Calculated properties

crystal  method  remark  thermochemical threshold energy at 0 K [eV]
dissociative ionization of gaseous As(OH)3 by electron impact to give As(OH)2 + OH⁺ + 2 e⁻  r2SCAN-D4//ωB97X-D3(BJ)  not checked against measurements  16.78
dissociative electron ionisation of isolated Fe(O2CH) (products: Fe⁺, O2CH, 2 e⁻)  PBE0-D3(BJ)//ωB97X-D3(BJ)  not checked against measurements; a ground state's spin is unsure  11.41
gas-phase dissociative electron attachment e⁻ + SiMe2(OtBu) → SiMe2 + OtBu⁻  r2SCAN-D4//ωB97X-D3(BJ)  not checked against measurements  2.21
reaction AlHBr2(g) + e⁻ → AlHBr(g) + Br⁻(g)  B2GP-PLYP-D3(BJ)//ωB97X-D3(BJ)  not checked against measurements  1.04
reaction CBr2I(g) + e⁻ → CBr2(g) + I⁻(g)  B2GP-PLYP-D3(BJ)//ωB97X-D3(BJ)  not checked against measurements  -1.10
gas-phase dissociative electron attachment e⁻ + InCl(OMe) → InCl + OCH3⁻  r2SCAN-D4//ωB97X-D3(BJ)  not checked against measurements  -0.31
gas-phase dissociative ionization e⁻ + CuCp(PH3) → CuCp⁺ + PH3 + 2 e⁻  PBE0-D3(BJ)//ωB97X-D3(BJ)  not checked against measurements  9.27
gas-phase dissociative ionization e⁻ + SiMe3(CF3) → SiMe2(CF3)⁺ + CH3 + 2 e⁻  B2GP-PLYP-D3(BJ)//ωB97X-D3(BJ)  not checked against measurements  11.16